a-Si3N4 with 4.3 NH2/nm² and 4.3 NH/nm², reaction Ru(dmbd)(CO)3 → Ru(dmbd)(CO)2* + CO (Ru(dmbd)(CO)3 = tricarbonyl(2,3-dimethylbutadiene)ruthenium), 1.16 nm² cell, gas at 10 Pa; transition-state theory on HSE06-D3(BJ)//r²SCAN+rVV10 (remark: r2SCAN+rVV10 missed its lab check on sticking probabilities; its edge-sharing tetrahedra may be unusually reactive; one patch of a glass that a learned potential made; the slab has a lower form); log10 of the site-normalised net rate (s⁻¹) at 150 °C, parallel reactions not considered: -13.4; log10 of the site-normalised net rate (s⁻¹) at 250 °C, parallel reactions not considered: -10.9; log10 of the site-normalised net rate (s⁻¹) at 350 °C, parallel reactions not considered: -9.2; log10 of the site-normalised net rate (s⁻¹) at 450 °C, parallel reactions not considered: -7.9
bare Ru(0001), reaction [C4H9S]* + HfCl4 → Cl* + [C4H9S]HfCl3 at a full inhibitor layer of butanethiol (bound by BuSH → C4H9S* + ½ H2; 5.7 per nm²), less one molecule per cell,, 1.57 nm² cell, gas at 10 Pa; transition-state theory on rev-vdW-DF2//r²SCAN+rVV10 (remark: not checked against measurements; from a constrained structure, not a true saddle; the separated products may be too high; the top may be a constrained point on the way into the layer; with estimated vibrations); log10 of the site-normalised net rate (s⁻¹) at 150 °C, parallel reactions not considered: -13.0; log10 of the site-normalised net rate (s⁻¹) at 250 °C, parallel reactions not considered: -10.4; log10 of the site-normalised net rate (s⁻¹) at 350 °C, parallel reactions not considered: -8.7
non-crystalline Al2O3 with 7.2 surface OH groups per square nanometer, reaction OctPO3H2 → C8H18O3P* + H* (by O-H scission; OctPO3H2 = octylphosphonic acid), 2.22 nm² cell, gas at 10 Pa; transition-state theory on optB88-vdW//r²SCAN+rVV10 (remark: r2SCAN+rVV10 missed its lab check on sticking probabilities; includes a surface proton's move; one patch of a glass that a learned potential made; other bonds change too; the product can fall back, so it assumes a further step that takes 1 s; the slab has a lower form); log10 of the site-normalised net rate (s⁻¹) at 150 °C, parallel reactions not considered: -1.4; log10 of the site-normalised net rate (s⁻¹) at 250 °C, parallel reactions not considered: -1.0; log10 of the site-normalised net rate (s⁻¹) at 350 °C, parallel reactions not considered: -0.7; log10 of the site-normalised net rate (s⁻¹) at 450 °C, parallel reactions not considered: -0.5
amorphous SiO2 with 4.1 OH per nm², reaction O-H* + HfCp2Cl2 → O-Hf(C5H5)Cl2* + CpH (HfCp2Cl2 = dichlorobis(cyclopentadienyl)hafnium), 1.45 nm² cell, gas at 10 Pa; transition-state theory on HSE06-D3(BJ)//r²SCAN+rVV10 (remark: r2SCAN+rVV10 missed its lab check on sticking probabilities; a higher saddle may lie on the way; includes a surface proton's move; one patch of a glass that a learned potential made; the adsorbed and transition states count from slightly different forms of the surface; the slab has a lower form; with estimated vibrations); log10 of the site-normalised net rate (s⁻¹) at 150 °C, parallel reactions not considered: -6.5; log10 of the site-normalised net rate (s⁻¹) at 250 °C, parallel reactions not considered: -3.9; log10 of the site-normalised net rate (s⁻¹) at 350 °C, parallel reactions not considered: -3.8; log10 of the site-normalised net rate (s⁻¹) at 450 °C, parallel reactions not considered: -3.7
non-crystalline HfO2 with 6.7 surface OH groups per square nanometer, reaction O-H* + Hf(NMe2)4 → O-Hf(NMe2)3* + HNMe2 (Hf(NMe2)4 = tetrakis(dimethylamido)hafnium) at a full inhibitor layer of aniline (bound by aniline + OH* → C6H6N* + H2O; 4.2 per nm²), 1.19 nm² cell, gas at 10 Pa; transition-state theory on HSE06-D3(BJ)//r²SCAN+rVV10 (remark: not checked against measurements; a surface atom is drawn up, over an unknown barrier; an unconfirmed saddle; one patch of a glass that a learned potential made; with estimated vibrations); log10 of the site-normalised net rate (s⁻¹) at 150 °C, parallel reactions not considered: -28.4; log10 of the site-normalised net rate (s⁻¹) at 250 °C, parallel reactions not considered: -24.0; log10 of the site-normalised net rate (s⁻¹) at 350 °C, parallel reactions not considered: -21.0
bare W(110), reaction [C5H7N2]* + Mo(CO)6 → [C5H7N2]Mo(CO)5* + CO at a full inhibitor layer of 1,3-dimethylimidazol-2-ylidene (bound by IMe → C5H7N2* + ½ H2; 3.4 per nm²), 1.48 nm² cell, gas at 10 Pa; transition-state theory on r²SCAN+rVV10 (remark: not checked against measurements; from a constrained structure, not a true saddle; the final products' energy is unknown; with estimated vibrations); log10 of the site-normalised net rate (s⁻¹) at 150 °C, parallel reactions not considered: -38.4; log10 of the site-normalised net rate (s⁻¹) at 250 °C, parallel reactions not considered: -31.6; log10 of the site-normalised net rate (s⁻¹) at 350 °C, parallel reactions not considered: -26.9